## bare zinc-blende ZnS(110), etch step ClF3(g) → ClF2 (on 1 S and 1 Zn) + F (on 1 Zn) (ClF3 breaking its Cl-F bond), A = 1.22 nm² per surface cell
r²SCAN+rVV10 results
zero-point correction to the activation barrier (from the adsorbed state): -0.01 eV
zero-point correction to the transition-state energy (relative to the separated reactants): 0.00 eV
zero-point correction to the adsorption energy before reaction: 0.01 eV
zero-point correction to the reaction energy (from the separated reactants to the product): -0.02 eV

## bixbyite In<sub>2</sub>O<sub>3</sub>, Ir-for-In substitution (Ir<sub>In</sub>), In sublattice position coordinated by 6 O atoms, mean separation 2.18 Å, total spin magnetization 2 μB (charge state +2), 1 μB (charge state +1)
DD-r²SCAN results
remark: from an extrapolated curve; such barriers missed their lab check, and real ones can be far lower
classical capture barrier from the configuration-coordinate curves (electron capture at charge +2): 0.34 eV